hybrid DFT (HSE06) predicts that rhombohedral AlB6Sb7 (space group R3) has a volume of 19.3 Å³ per atom.